Task: estimate the r²SCAN result for a Ge dangling bond (backed by two Ge and one O) with added Br near the interface of GeO2 on Ge(001) (0.8 Å into the Ge from interface 1) (remark: one site in one model; shallow levels aren't counted; a lower structure may be missing).
Answer: stable charge across the gap of Ge 0.00 e